1. reduced-density amorphous InGaZnO₄ (ρ = 5.53 g cm⁻³), O atom (neighbours Ga at 1.83 Å (which has 4 O), Zn at 1.91 Å (3 O), Zn at 1.91 Å (4 O); 2.93 Å from the defect) at an O vacancy holding two H (charge +1; as two H on metals; the missing O was bonded to 1 Ga and 2 Zn; nearest metals Zn at 1.8 Å, Ga at 2.2 Å, Zn at 2.5 Å, Zn at 3.3 Å and Ga at 3.7 Å): HSE06 on r²SCAN geometries (remark: a learned potential made the glass; the structure isn't a minimum in HSE06; this form is never the stable one in HSE06) isotropic component of the ¹⁷O hyperfine tensor -4.8 MHz, principal ¹⁷O hyperfine coupling constant of smallest magnitude 6.6 MHz, intermediate-magnitude principal component of the oxygen-17 hyperfine interaction 6.8 MHz, principal ¹⁷O HFCC (largest in magnitude) -27.8 MHz
2. amorphous phase of In-Ga-Zn-O with 1:3:6 cation stoichiometry, O atom (neighbours Zn at 1.88 Å (which has 3 O), Zn at 1.89 Å (4 O), In at 2.04 Å (5 O); 2.84 Å from the defect) at an O vacancy (charge +1; the missing O was bonded to 4 Zn; nearest metals Zn at 1.8 Å, Zn at 2.1 Å, Zn at 2.7 Å, Zn at 2.8 Å and Ga at 3.5 Å): LAK on r²SCAN geometries (remark: not checked against measurements; a learned potential made the glass; this form is never the stable one in HSE06) isotropic component of the ¹⁷O hyperfine tensor -46.8 MHz, principal ¹⁷O hyperfine coupling constant of smallest magnitude -39.7 MHz, intermediate-magnitude principal component of the oxygen-17 hyperfine interaction -39.9 MHz, principal ¹⁷O HFCC (largest in magnitude) -60.7 MHz
3. amorphous In-Ga-Zn oxide (In:Ga:Zn = 2:1:3), O atom (neighbours Ga at 1.86 Å (which has 3 O), Ga at 1.88 Å (4 O), In at 2.13 Å (5 O), In at 2.49 Å (5 O); 3.24 Å from the defect) at an O vacancy holding one H (charge 0; as H on metal; the missing O was bonded to 1 In and 3 Zn; nearest metals Zn at 1.9 Å, Zn at 2.2 Å, In at 2.2 Å, Zn at 2.4 Å and Zn at 3.2 Å): LAK on r²SCAN geometries (remark: not checked against measurements; a learned potential made the glass; it may ionize in a larger cell; this form is never the stable one in HSE06) isotropic component of the ¹⁷O hyperfine tensor -78.6 MHz, principal ¹⁷O hyperfine coupling constant of smallest magnitude -69.8 MHz, intermediate-magnitude principal component of the oxygen-17 hyperfine interaction -70.0 MHz, principal ¹⁷O HFCC (largest in magnitude) -96.1 MHz
4. amorphous phase of In-Ga-Zn-O with 1:2:1 cation stoichiometry, O atom (neighbours Ga at 1.84 Å (which has 4 O), Ga at 1.89 Å (3 O), Zn at 2.02 Å (4 O); 2.66 Å from the defect) at an O vacancy (charge +1; the missing O was bonded to 1 In and 2 Ga; nearest metals Ga at 1.6 Å, Ga at 2.8 Å, In at 2.8 Å, In at 2.9 Å and Zn at 3.2 Å): HSE06 on r²SCAN geometries (remark: not checked against measurements; a learned potential made the glass; this form is never the stable one in HSE06) isotropic component of the ¹⁷O hyperfine tensor -68.0 MHz, principal ¹⁷O hyperfine coupling constant of smallest magnitude -55.4 MHz, intermediate-magnitude principal component of the oxygen-17 hyperfine interaction -56.0 MHz, principal ¹⁷O HFCC (largest in magnitude) -92.5 MHz
5. In₂O₃ with an amorphous structure, O atom (neighbours In at 2.06 Å (which has 5 O), In at 2.09 Å (5 O), In at 2.13 Å (6 O); 2.43 Å from the defect) at an O vacancy (charge +1; the missing O was bonded to 4 In; nearest metals In at 1.9 Å, In at 2.2 Å, In at 2.3 Å, In at 2.6 Å and In at 3.6 Å): LAK on r²SCAN geometries (remark: not checked against measurements; a learned potential made the glass; it may ionize in a larger cell; this form is never the stable one in HSE06) isotropic component of the ¹⁷O hyperfine tensor -39.8 MHz, principal ¹⁷O hyperfine coupling constant of smallest magnitude -33.7 MHz, intermediate-magnitude principal component of the oxygen-17 hyperfine interaction -34.1 MHz, principal ¹⁷O HFCC (largest in magnitude) -51.7 MHz
6. Ga₂O₃ with an amorphous structure, O atom (neighbours Ga at 1.80 Å (which has 4 O), Ga at 1.81 Å (5 O), Ga at 1.89 Å (4 O); 2.72 Å from the defect) at an O vacancy (charge +1; the missing O was bonded to 3 Ga; nearest metals Ga at 1.7 Å, Ga at 1.9 Å, Ga at 2.4 Å, Ga at 3.3 Å and Ga at 3.6 Å): HSE06 on r²SCAN geometries (remark: not checked against measurements; a learned potential made the glass; this form is never the stable one in HSE06) isotropic component of the ¹⁷O hyperfine tensor -62.5 MHz, principal ¹⁷O hyperfine coupling constant of smallest magnitude -55.0 MHz, intermediate-magnitude principal component of the oxygen-17 hyperfine interaction -55.1 MHz, principal ¹⁷O HFCC (largest in magnitude) -77.2 MHz
7. amorphous gallium zinc oxide with an atomic Ga:Zn ratio of 5:1, O atom (neighbours Ga at 1.87 Å (which has 3 O), Ga at 1.88 Å (4 O), Ga at 2.09 Å (5 O); 2.49 Å from the defect) at an O vacancy (charge +1; the missing O was bonded to 3 Ga and 1 Zn; nearest metals Ga at 1.7 Å, Ga at 2.1 Å, Ga at 2.1 Å, Zn at 2.7 Å and Ga at 3.5 Å): LAK on r²SCAN geometries (remark: not checked against measurements; a learned potential made the glass; this form is never the stable one in HSE06) isotropic component of the ¹⁷O hyperfine tensor -58.2 MHz, principal ¹⁷O hyperfine coupling constant of smallest magnitude -47.9 MHz, intermediate-magnitude principal component of the oxygen-17 hyperfine interaction -48.2 MHz, principal ¹⁷O HFCC (largest in magnitude) -78.4 MHz
8. amorphous phase of In-Ga-Zn-O with 5:1:6 cation stoichiometry, O atom (neighbours Zn at 1.91 Å (which has 4 O), Zn at 1.92 Å (3 O), In at 2.07 Å (5 O); 2.58 Å from the defect) at interstitial H (charge 0; as H on metal; nearest metals Zn at 1.7 Å, Zn at 1.8 Å, Ga at 2.9 Å, In at 3.0 Å and Zn at 3.1 Å): LAK on r²SCAN geometries (remark: a learned potential made the glass; the structure isn't a minimum in HSE06; this form is never the stable one in HSE06) isotropic component of the ¹⁷O hyperfine tensor -19.5 MHz, principal ¹⁷O hyperfine coupling constant of smallest magnitude -3.4 MHz, intermediate-magnitude principal component of the oxygen-17 hyperfine interaction -3.5 MHz, principal ¹⁷O HFCC (largest in magnitude) -51.8 MHz